{"formula": "C3 Ca2 Mg1 O9 (1 0 1) surface", "sg": "P2_12_12_1, orthorhombic", "xc": "r²SCAN", "surface energy [J/m2]": 0.41}
{"formula": "K1 O5 Ta1 Ti1", "sg": "Pnma, orthorhombic", "xc": "r²SCAN", "density [g/cm³]": 5.13, "energy above competing phases [meV/atom]": 20, "cohesive energy [eV/atom]": 6.52}
{"formula": "Al7 O23 P5", "sg": "P1, triclinic", "xc": "r²SCAN", "shear modulus [GPa]": 28, "Young's modulus [GPa]": 66}
{"formula": "Ba2MgTaO6", "sg": "Fm-3m", "xc": "r²SCAN", "bulk modulus [GPa]": 127}
{"formula": "V3Ru5CuGe", "sg": "R3m", "xc": "r²SCAN", "energy of formation [eV/atom]": -0.34}
{"formula": "Mg7 N16 Ti9", "sg": "R-3m, rhombohedral", "xc": "r²SCAN", "shear modulus [GPa]": 179, "Young's modulus [GPa]": 426}
{"formula": "Cu2 Ge1 Te4 Zn1", "sg": "Pc, monoclinic", "case": "temperature: 600, bands: hse06, carriers: holes, doping: 19", "xc": "strained cells' levels (r²SCAN, without spin-orbit coupling)", "holes' deformation potential [eV]": 2.7}
{"formula": "Cl1 K3 Se2 Te1", "sg": "Amm2, orthorhombic", "xc": "r²SCAN+rVV10", "bulk modulus [GPa]": 19}
{"formula": "PWO (PbWO4)", "sg": "I4_1/amd, tetragonal", "xc": "r²SCAN", "shear modulus [GPa]": 16, "Young's modulus [GPa]": 46}
{"formula": "Ag3 Au3 In1", "sg": "Imm2, orthorhombic", "xc": "r²SCAN", "root-mean-square Fermi velocity [10⁵ m/s]": 12.03}
{"formula": "Mg4 O5 V1", "sg": "R-3m, rhombohedral", "case": "temperature: 300", "xc": "r²SCAN+U", "remark": "without scattering by spins", "lattice thermal conductivity in its best direction at 300 K by the Boltzmann equation in r2SCAN+U [W/(m K)]": 31.35, "mean lattice thermal conductivity with one isotope of each element at 300 K by the Boltzmann equation in r2SCAN+U [W/(m K)]": 29.35, "lattice thermal conductivity along a at 300 K by the Boltzmann equation in r2SCAN+U [W/(m K)]": 31.35, "lattice thermal conductivity along b at 300 K by the Boltzmann equation in r2SCAN+U [W/(m K)]": 31.35, "lattice thermal conductivity along c at 300 K by the Boltzmann equation in r2SCAN+U [W/(m K)]": 17.84}
{"formula": "Co1 K1 O2", "sg": "Pbca, orthorhombic", "xc": "r²SCAN+U+rVV10", "energy of formation [eV/atom]": -1.39}
{"formula": "K3 Na1 O6 Te2", "sg": "P-3, trigonal", "xc": "HSE06", "computed least direct gap [eV]": 4.71}
{"formula": "Ca4CoHf5Ti5TaO28", "sg": "P1", "xc": "HSE06", "computed band gap [eV]": 4.18}
{"formula": "Cu1 P3 Si2", "sg": "Cc, monoclinic", "xc": "HSE06", "computed least direct gap [eV]": 0.98, "density [g/cm³]": 3.28}
{"formula": "YScO2S", "sg": "P3m1", "xc": "HSE06", "computed band gap [eV]": 3.68}
{"formula": "sodium sulphide (Na2S)", "sg": "P6_3/mmc, hexagonal", "xc": "HSE06+D3", "computed least direct gap [eV]": 3.28, "density [g/cm³]": 1.99, "energy above competing phases [meV/atom]": 203, "measured": "Na2S (Fm-3m): density = 1.86 g/cm³ (298 K)"}
{"formula": "Ba2 Pt1 Si1", "sg": "Cmcm, orthorhombic", "xc": "r²SCAN", "density [g/cm³]": 7.38, "energy above competing phases [meV/atom]": 150, "cohesive energy [eV/atom]": 4.29, "states at Fermi level [per eV per atom]": 0.17}
{"formula": "Li7AlGe2P6", "sg": "P1", "case": "(001) surface", "xc": "r²SCAN", "surface energy [J/m2]": 0.51}
{"formula": "Na1 O6 Sb1 Te1", "sg": "Pnn2, orthorhombic", "xc": "r²SCAN+rVV10", "bulk modulus [GPa]": 103}
{"formula": "Ge3 Se10 Zn4", "sg": "I-42d, tetragonal", "xc": "r²SCAN+rVV10", "volume [Å³/atom]": 24.3}
{"formula": "Fe1 H3 Mg1 (2 2 1) surface", "sg": "Pm-3m, cubic", "xc": "r²SCAN", "surface energy [J/m2]": 1.04}
{"formula": "LuSc2N2", "sg": "P-3m1", "xc": "r²SCAN+D4", "bulk modulus [GPa]": 128}
{"formula": "O12 Tb4 Ti3 (0 1 0) surface", "sg": "P-1, triclinic", "xc": "r²SCAN", "surface energy [J/m2]": 1.05}